Relaxed structures from a DFT study of the reaction Ti(N(CH3)2)2Cl2* → Ti(N(CH3)2)2Cl* + Cl* on Al-terminated Al3Ti(110) precovered with 8.6 C per nm²

They can include metastable forms and reference structures, such as a clean host or a free molecule. Learned potentials proposed many of the starting structures, and made any amorphous part.

A slab (Al66C12Ti18), relaxed in rev-vdW-DF2 with the first 48 atoms held:
96
Lattice="10.842 0 0 -2.7105 12.9145 0 0 0 27.5" pbc="T T F"
Al 1.355 2.152 6
Al 4.066 2.152 6
Al 6.776 2.152 6
Al 9.487 2.152 6
Al -1.355 6.457 6
Al 1.355 6.457 6
Al 4.066 6.457 6
Al 6.776 6.457 6
Al -1.355 10.762 6
Al 1.355 10.762 6
Al 4.066 10.762 6
Al 6.776 10.762 6
Al 0 0 7.355
Ti 2.711 0 7.355
Al 5.421 0 7.355
Ti 8.132 0 7.355
Ti 0 4.305 7.355
Al 2.71 4.305 7.355
Ti 5.421 4.305 7.355
Al 8.132 4.305 7.355
Al 0 8.61 7.355
Ti 2.711 8.61 7.355
Al 5.421 8.61 7.355
Ti 8.131 8.61 7.355
Al 1.355 2.152 8.71
Al 4.066 2.152 8.71
Al 6.776 2.152 8.71
Al 9.487 2.152 8.71
Al -1.355 6.457 8.71
Al 1.355 6.457 8.71
Al 4.066 6.457 8.71
Al 6.776 6.457 8.71
Al -1.355 10.762 8.71
Al 1.355 10.762 8.71
Al 4.066 10.762 8.71
Al 6.776 10.762 8.71
Ti 0 0 10.066
Al 2.711 0 10.066
Ti 5.421 0 10.066
Al 8.132 0 10.066
Al 0 4.305 10.066
Ti 2.71 4.305 10.066
Al 5.421 4.305 10.066
Ti 8.132 4.305 10.066
Ti 0 8.61 10.066
Al 2.711 8.61 10.066
Ti 5.421 8.61 10.066
Al 8.131 8.61 10.066
Al 3.975 2.152 11.27
Al 6.843 2.182 11.322
Al -1.411 10.792 11.32
Al 1.33 10.828 11.332
Al 1.29 2.118 11.37
Al 3.983 6.427 11.443
Al 4.04 10.76 11.425
Al 6.725 10.814 11.397
Al 9.51 2.026 11.531
Al 6.709 6.355 11.473
Al 1.343 6.455 11.452
C 9.482 4.422 11.562
Al -1.342 6.554 11.581
Al 5.12 8.492 12.65
Ti 5.374 4.129 12.729
Ti 7.895 8.861 12.801
Al 2.739 3.928 12.874
Ti 0.117 4.144 12.942
Ti 2.4 8.876 12.875
Ti 0.177 12.811 12.851
Al 8.044 12.89 12.896
Al 5.396 0.878 12.98
Al -0.226 9.004 12.983
Al 8.157 3.928 13.057
Ti 5.368 12.648 13.057
C 3.737 2.008 13.38
C 6.851 5.36 13.395
C -1.538 7.526 13.379
C 4.13 10.055 13.445
C 1.113 10.827 13.373
C 7.095 11.15 13.487
Al 2.349 6.279 14.012
Al 5.29 6.341 14.225
C -1.268 12.904 14.182
C 6.562 0.115 14.348
Al 1.65 1.949 14.307
Al 9.554 2.088 14.301
C 3.889 4.96 14.289
C 6.341 8.109 14.316
Al -1.71 10.986 14.325
Al 2.892 11.332 14.289
Al -0.192 6.525 14.374
Al 7.845 6.739 14.408
C 1.281 7.992 14.38
Al 5.839 10.03 14.495
Al 6.891 1.957 15.015
Al 4.265 3.075 15.089
Al 0.887 9.821 15.237
